Simulation summary

Compound & Symmetry & System & Theory & Remark & Result \\
\hline
short-circuited W(110)/Hf$_{0.5}$Zr$_{0.5}$O$_2$(001)/W(110) capacitor with a polar Pca2_1 film & - & 8 cation planes thick, ordered alloy, bcc W strained to fit the film, abrupt single-domain model, polarization counted from cubic fluorite, with Zr in place of all the outermost cations at its top interface, polarized away from the top interface & r2SCAN+rVV10 & the same calculation in HSE06 missed its lab check & n-type Schottky barrier with polarisation pointing away from the interface 1.60 eV; Φ$_n$ (P pointing toward the interface) 2.04 eV; φ$_{Bp}$ at the interface where P points from the electrode into the film 3.02 eV; hole Schottky barrier height with polarization pointing toward the interface 2.57 eV \\
β-Ga$_2$O$_3$ & C2/m & Mg on the Ga site complexed with Ge on the Ga site, lowest-energy configuration for each charge state & HSE06 & the supercell may bias an open shell's anisotropy; not checked against measurements & formation energy shift per percent of tensile biaxial (001) strain, q = +1, at E$_F$ = E$_V$ -123 meV/%; strain sensitivity of the charged-state formation energy at the VBM, q = +1, uniaxial tensile stress along [100], signed per unit tensile strain -63 meV/% \\
4H-SiC & - & O interstitial defect complexed with Si on the C site, 4H polytype, charge -1, spin 1/2, on the hexagonal site of C, about Cs symmetry, nucleus: Si with 4 C at 1.88 to 1.89 Å, 4.89 Å from the atom with the most spin & r2SCAN on HSE06 geometries & this charge is never the stable one; the isotropic part lacks core polarization & ²⁹Si isotropic hyperfine coupling constant -28.5 MHz; b(²⁹Si) (A∥ = a + 2b) -2.38 MHz \\
bulk PdCl2 & Pnnm & etch reaction PdCl2(s) + C2H6(g) → PdCl(C2H5)(g) + HCl(g) & RPBE//r2SCAN+rVV10 & only r2SCAN+rVV10 has a lab check's verdict & overall reaction energy, normalised to the number of atoms removed 1.53 eV \\
a-SiO$_2$/a-InGaZnO$_4$ stack & - & O atom (bonded to 1 H at 0.97 Å, 1 Si at 1.67 Å and 1 Zn at 2.05 Å; bonded to the added H; at the interface) at interstitial H (charge +1; 0.6 Å into the amorphous SiO2 from the interface) in a stack & r2SCAN ΔSCF on HSE06 geometries & atoms' shifts narrowly missed their lab check; one small model of the interface & O 1s chemical shift from the average binding energy in the bulk-like region of the amorphous InGaZnO$_4$ in the absence of the defect 3.64 eV \\
(10$\bar{1}$0) surface of AlN with one NH$_2$ bonded to each outermost aluminum atom and one H to each outermost nitrogen atom & - & etch step *Al + *NH + HF(g) + HF(g) → *Al-F + *NH-H + HF(g) (HF splitting its H-F bond over Al and NH, with a second HF as the proton's relay), in-plane cell area of 0.93 nm² & r2SCAN+rVV10 & other bonds change too; the saddle covers only a later part of the step & Al-F distance at the transition state (a bond that the reaction forms) 2.25 Å; F-H distance at the transition state (a bond that the reaction forms) 1.04 Å; N-H distance at the transition state (a bond that the reaction forms) 1.02 Å; F-H distance at the TS (shorter of the two bonds cleaved) 1.28 Å; F-H bond length at the saddle point, longer of two broken bonds 2.10 Å \\
Bi-for-Ti substitution in amorphous Ti$_{38}$B$_{25}$N$_{37}$ & - & arithmetic mean over sites & RPBE on r2SCAN geometries & not checked against measurements; a learned potential made the glass; other atoms move most in some hops; some hops end in hardly any well; sites were chosen for an easy hop of the host's atom & E$_m$ into a neighbouring V_Ti 0.44 eV \\
Co/Ni(100), single adatom at a close-packed step & - & - & r2SCAN+rVV10 & this method missed its lab check on metal adatoms & E$_{ads}$ at the step foot (vs. free atom, negative = bound) -4.545 eV \\
an As dangling bond (backed by one Al, one Ga and one In) with added SH near the interface of Al2O3 on As-terminated In0.5Ga0.5As(001) & - & 1.1 Å into the In0.5Ga0.5As from interface 1, the upper As-terminated (001) face of In0.5Ga0.5As against Al2O3 & r2SCAN & one site in one model; the passivant doesn't stay bonded at the defect; the defect moves or rebonds away from this site; this method missed its lab check & d(S-H), q = 0 1.344 Å; ω$_e$ of the S-H stretch, charge state 0 2602 cm^-1; anharmonic S–H stretching frequency, charge state 0 2468 cm^-1; harmonic S–D stretching frequency, charge state 0 1868 cm^-1; anharmonic S-D LVM wavenumber, q = 0 1800 cm^-1 \\
a-InGaO (In:Ga = 2:1) & - & In atom (bonded to 6 O; 3.90 Å from the defect) at interstitial H (charge -1; as H on metal; nearest metals Ga at 1.7 Å, In at 1.9 Å, Ga at 3.0 Å, In at 3.2 Å and In at 3.4 Å) & r2SCAN & not checked against measurements; a learned potential made the glass; the structure isn't a minimum in HSE06; usually not the lowest form at this charge; without the cell's charged background, about 0.2 eV higher per unit of positive charge; with the core hole its sign may differ & initial-state ΔBE(In 1s) vs. the In mean in the defect-free film -0.28 eV; change in the atom's initial-state In 1s binding energy on introducing the defect -0.04 eV \\
gas-phase ligand exchange Mo((CH3)3CN)2(N(CH3)2)2 + SiH(CH3)3 → MoH((CH3)3CN)2(N(CH3)2) + Si(CH3)3(N(CH3)2) & - & - & transition-state theory with Eckart tunneling on PBE0-D3(BJ)//ωB97X-D3(BJ) & not checked against measurements & log10 k$_{HPL}$ at 100 °C (k in cm³/molecule/s) -26.5; log10 k$_{HPL}$ at 200 °C (k in cm³/molecule/s) -24.6; log10 k$_{HPL}$ at 300 °C (k in cm³/molecule/s) -23.3; log10 k$_{HPL}$ at 400 °C (k in cm³/molecule/s) -22.4 \\
Ge–O bond cleavage in GeH$_2$(SiH$_3$)-OH (a cluster model of SiGe) by HF in aqueous solution & - & 3 extra explicit H2O, [etchant] = 1 M, associative pathway & ωB97M-V/SMD//B3LYP-D4 & this method missed its lab check & Gibbs energy of the addition intermediate at 25 °C measured from the isolated reactants 7.6 kJ/mol; G$_{rel}$ of the product complex (25 °C, reference: infinitely separated reactants) 9.1 kJ/mol \\
the reaction Mo(cyclo[CCHCHCHCH])(CO)2(NO)* → Mo(CO)2(NO)* + cyclo[CCHCHCHCH]* on Mo(110) & - & - & RPBE//rev-vdW-DF2 & a ligand is bound by another atom than usual; an adsorbate's ring lies on the surface, and has nearly left its metal; the barrier may be far too high, as the path may not begin at the reactant's lowest pose & activation energy from the adsorbed reactant 1.12 eV \\
amorphous In-Zn oxide (In:Zn = 1:2) & - & O atom (neighbours Zn at 1.92 Å (which has 4 O), Zn at 1.94 Å (4 O), In at 2.15 Å (6 O)), defect-free, quenched sample 7, 1 eV broadening, energy scale calibrated to ZnO's measured peak & r2SCAN with half a core hole & such values missed their lab check; a learned potential made the glass & rising-edge energy at 0.25 Mb in the O K-edge absorption spectrum 531.05 eV; intensity-weighted mean energy of the O K-edge absorption (528–548 eV) 538.51 eV; energy of the 1st of 4 peaks in the oxygen K-edge X-ray absorption spectrum 533.0 eV; O K-edge photoabsorption peak location (no. 2 of 4) 536.5 eV; oxygen K-edge NEXAFS peak position (3rd peak out of 4) 538.9 eV; O K-edge XANES peak energy (peak 4 of 4) 543.9 eV \\
F_Te point defect in suspended monolayer GaTe & - & - & HSE06 & such sites, shapes and spins missed their lab check & μ$_{spin}$, net, at charge +1 0.0 Bohr magnetons; F–Ga bond length to the nearest neighbor (q = +1) 2.04 Å; Q$_B$(F) at q = +1 -0.81 e; μ$_{spin}$, net, at charge 0 1 Bohr magnetons; F–Ga bond length to the nearest neighbor (q = 0) 2.00 Å; Q$_B$(F) at q = 0 -0.83 e \\
diamond-cubic Ge (Fd-3m) with 3.12% of its atoms replaced by Mg (1.4×10²¹ cm⁻³) & - & neutral dopants arranged periodically, fixed undoped r2SCAN cell, without spin-orbit interaction, E$_c$ evaluated at L & TASK on r2SCAN geometries & not checked against measurements & number of valence-band holes per acceptor 2 \\